According to vdW-DF3-opt1, the (100) surface of Ba3Sn2 [P43212] (9.8 Å film) has an E_vac − EF of 2.84 eV.